NH2 adsorbed on Si(100)-(2×1), with one Br on each dimer atom, coverage 0.85 per nm², intact / r²SCAN+rVV10 (remark: at best metastable, as a reacted form is lower in r2SCAN+rVV10; a bond of the surface opens) / shortest N(adsorbate)-Si(surface) bond length: 1.72 Å / largest N-H bond length change, adsorbed minus free molecule: -0.010 Å